- Cs₂Pb₂NpS₆ [C2/m]: r2SCAN+rVV10 electron effective mass mn* (density of states) 8.6 mₑ, conduction-band effective DOS at 300 K 6.3e+20 per cm³, E(next same-spin CB) − E(lowest CB) 0.01 eV, hole effective mass 1.2 mₑ, valence band DOS mass 1.8 mₑ, VB effective density of states at 300 K 5.8e+19 per cm³
- Cs₃Tl(SeO₃)₂ [P-3m1]: DFT-r2SCAN electron effective mass mn* (density of states) 1.2 mₑ, conduction-band effective DOS at 300 K 3.2e+19 per cm³, energy of the next conduction band above the lowest one 0.00 eV, hole effective mass 0.86 mₑ, valence band DOS mass 0.83 mₑ, VB effective density of states at 300 K 1.9e+19 per cm³
- calcium magnesium metasilicate (CaMgSi₂O₆) [C2/c]: DFT-r2SCAN electron effective mass mn* (density of states) 0.49 mₑ, conduction-band effective DOS at 300 K 8.5e+18 per cm³, energy of the next conduction band above the lowest one 2.30 eV, hole effective mass 6.7 mₑ, valence band DOS mass 9.1 mₑ, VB effective density of states at 300 K 6.9e+20 per cm³
- Ag₄ScF₇ [C2/m]: DFT-r2SCAN electron effective mass mn* (density of states) 0.59 mₑ, conduction-band effective DOS at 300 K 1.1e+19 per cm³, energy of the next conduction band above the lowest one 1.93 eV, hole effective mass 6.8 mₑ, valence band DOS mass 11 mₑ, VB effective density of states at 300 K 9e+20 per cm³
- K2BiIO6 [Fm-3m]: DFT-r2SCAN electron effective mass mn* (density of states) 0.77 mₑ, conduction-band effective DOS at 300 K 1.7e+19 per cm³, energy of the next conduction band above the lowest one 4.50 eV, hole effective mass 0.65 mₑ, valence band DOS mass 2.6 mₑ, VB effective density of states at 300 K 1.1e+20 per cm³
- RuAl2 [Fddd]: DFT-r2SCAN electron effective mass mn* (density of states) 2.3 mₑ, conduction-band effective DOS at 300 K 8.9e+19 per cm³, energy of the next conduction band above the lowest one 0.66 eV, hole effective mass 0.23 mₑ, valence band DOS mass 0.26 mₑ, VB effective density of states at 300 K 3.3e+18 per cm³
- cadmium bromide (CdBr₂) [R-3m]: r2SCAN+rVV10 electron effective mass mn* (density of states) 0.29 mₑ, conduction-band effective DOS at 300 K 3.8e+18 per cm³, energy of the next conduction band above the lowest one 1.04 eV, hole effective mass 2.7 mₑ, valence band DOS mass 11 mₑ, VB effective density of states at 300 K 9.6e+20 per cm³
- PbIn₂CrF₈ [P-1]: r2SCAN+U electron effective mass mn* (density of states) 0.53 mₑ, conduction-band effective DOS at 300 K 9.8e+18 per cm³, E(next same-spin CB) − E(lowest CB) 1.53 eV, exchange splitting between the conduction band minima of the two spin channels 0.25 eV, hole effective mass 24 mₑ, valence band DOS mass 14 mₑ